Computed values

[DFT (r2SCAN)] tetragonal ordered W₀.₅Mo₀.₅O₃ [P4cc] (remark: doubtful): electron band mass = 0.29 mₑ
[WC] alpha-quartz silicon(IV) oxide [P3₂21]: electron band mass = 1.53 mₑ [experimental value: SiO2 (amorphous): electron mass = 0.5 m_e (film, tunnelling effective mass, thermally grown thin oxide, Fowler-Nordheim tunnelling)]
[DFT-PBEsol] monoclinic SnHf₂GeO₈ [Pm]: electron band mass = 0.43 mₑ
[DFT-PBE] In2GaAl3P6 [P31m] (remark: doubtful): electron band mass = 0.34 mₑ
[DFT-PBEsol] AlGa5P3As3 [Cm]: electron band mass = 0.10 mₑ
[PW91] monoclinic Zn₂Mg₃HgS₄Se₂ [Cm]: electron band mass = 0.19 mₑ
[PBE+D3(BJ)] monoclinic GeP (germanium monophosphide) [C2/m], free-standing 2D crystal, thickness of 2 layers: electron band mass = 0.33 mₑ
[DFT (LDA)] monoclinic GaAl₂In₃N₆ [C2/m] (remark: doubtful): electron band mass = 0.29 mₑ
[PBE+D3(BJ)] trigonal ordered GaTe₀.₅Se₀.₅ [P3m1], free-standing 2D crystal, thickness of 2 layers: electron band mass = 0.15 mₑ
[DFT-PBEsol] rhombohedral ZnCd₃MgTe₅ [R3m]: electron band mass = 0.08 mₑ
[DFT-PBEsol] orthorhombic Ga₂InP₂As [Imm2]: electron band mass = 0.06 mₑ
[PBE+D3(BJ)] orthorhombic Al₂ZnP₂I₂ [Fmm2]: electron band mass = 0.33 mₑ
[LAK] triclinic Li₆Sb₂Se₃S₃ [P1] (remark: doubtful): electron band mass = 0.92 mₑ
[DFT-PBEsol] rhombohedral ordered Sr₀.₂₅Ca₀.₇₅O [R3̄m]: electron band mass = 0.54 mₑ
[DFT-PBE] monoclinic Ga₂InSe₂S [Cm], free-standing 2D crystal, thickness of 2 layers: electron band mass = 0.17 mₑ
[DFT-PBEsol] monoclinic AlScIn₄N₆ [Cm]: electron band mass = 0.14 mₑ